bare W(110), reaction Hf(NMe2)4 → C8H23HfN4* + H* (by C-H scission; Hf(NMe2)4 = tetrakis(dimethylamido)hafnium) at a full inhibitor layer of dichlorodimethylsilane (bound by SiMe2Cl2 → SiC2H6* + 2 Cl*; 2.0 per nm²), 1.48 nm² cell
functional: r2SCAN+rVV10
remark: the inhibitors move aside, over an unknown barrier
Bader charge on the reacting W atom in the transition state: 0.25 e
Bader charge on the reacting C atom in the transition state: 0.35 e
Bader charge on the reacting H atom in the transition state: -0.26 e

amorphous HfO2 at 6.7 OH per nm² with surface O-WF5* formed via O-H* + WF6 → O-WF5* + HF, reaction WF5* + H2 → WHF4* + HF, surface cell area 1.19 nm²
functional: r2SCAN+rVV10
remark: one patch of a glass that a learned potential made; the precursor's own reaction is doubtful
Bader charge on the reacting W atom in the transition state: 3.23 e
Bader charge on the reacting F atom in the transition state: -0.69 e